DFT results

Within r2SCAN, Mg2ZnCdSe4 (space group No. 8) ((010) biaxial strain, ε = +3%) is found to have an E_strain of 13.18 meV per atom and an average in-plane stress (tensile positive) of 2.686 GPa.

Within WC, CaAl2Te4 (space group No. 125) (under biaxial strain of +1% in the (001) plane, other dimensions fixed) is found to have an E_strain of 1.032 meV per atom and an average in-plane stress (tensile positive) of 0.647 GPa.

Within vdW-DF2, Si (space group Ia-3) (-0.5% biaxial strain in the (111) plane) is found to have an E_strain of 0.530 meV per atom and an average in-plane stress (tensile positive) of -0.861 GPa.

Within MACE-MPA-0 (machine-learned potential), Ru2RhNiAl4 (space group Pmm2) (-3% uniaxial strain along [100]) is found to have an E_strain of 9.971 meV per atom and a longitudinal stress in uniaxial tension (+) or compression (−) of -8.245 GPa.

Within r2SCAN, Cs2YbCl4 (space group No. 139) ((001) biaxial strain, ε = -0.75%) is found to have an E_strain of 0.646 meV per atom and an average in-plane stress (tensile positive) of -0.393 GPa.

RhAl3S6 (space group No. 148) (-0.8% uniaxial deformation along [0001]) was studied in PBEsol, where its E_strain equals 0.322 meV per atom and its longitudinal stress in uniaxial tension (+) or compression (−) equals -0.741 GPa.

Na2ZnSiS2Se2 (space group No. 42) ((010) biaxial strain, ε = +2.4%) was studied in PET-OMAD-S (machine-learned potential), where its E_strain equals 7.689 meV per atom and its average in-plane stress (tensile positive) equals 2.059 GPa.

Within PBEsol, sanmartinite (zinc tungstate) (-2% uniaxial deformation along [010]) is found to have an E_strain of 2.026 meV per atom and a longitudinal stress in uniaxial tension (+) or compression (−) of -3.020 GPa.

Within PET-OMat-S (machine-learned potential), VCo3Al2 (space group No. 123) (-1.2% uniaxial deformation along [001]) is found to have an E_strain of 0.668 meV per atom and a longitudinal stress in uniaxial tension (+) or compression (−) of -1.586 GPa.

LiH (lithium hydride) (space group No. 160) ((0001) biaxial strain, ε = -1.5%) was studied in PET-MAD-S 1.6 (machine-learned potential), where its E_strain equals 1.379 meV per atom and its average in-plane stress (tensile positive) equals -1.881 GPa.

GaAlN2 (space group I-42d) (+1.6% biaxial strain in the (100) plane) was studied in CHGNet 0.3.0+D3(BJ) (machine-learned potential), where its E_strain equals 2.660 meV per atom and its average in-plane stress (tensile positive) equals 2.229 GPa.

Within MACE-MPA-0 (machine-learned potential), Mg2Cd2Hg2TeS5 (space group C2) (+3% uniaxial strain along [010], other dimensions held) is found to have an E_strain of 3.921 meV per atom and a longitudinal stress in uniaxial tension (+) or compression (−) of 1.524 GPa.

GaO (gallium monoxide) (space group No. 71) (under biaxial strain of +4.5% in the (001) plane, other dimensions fixed) was studied in r2SCAN, where its E_strain equals 46.59 meV per atom and its average in-plane stress (tensile positive) equals 11.32 GPa.

Within PET-OMat-S (machine-learned potential), CuNiO2 (space group C2/m) (+0.5% biaxial strain in the (001) plane) is found to have an E_strain of 0.391 meV per atom and an average in-plane stress (tensile positive) of 1.274 GPa.

BeCd2Te3 (space group P3m1) (-2.4% biaxial strain in the (0001) plane) was studied in SevenNet-0+D3(BJ) (machine-learned potential), where its E_strain equals 7.187 meV per atom and its average in-plane stress (tensile positive) equals -1.583 GPa.

Within SevenNet-0 (machine-learned potential), Pb3SnS4 (space group No. 166) ((0001) biaxial strain, ε = -1.2%) is found to have an E_strain of 1.401 meV per atom and an average in-plane stress (tensile positive) of -0.701 GPa.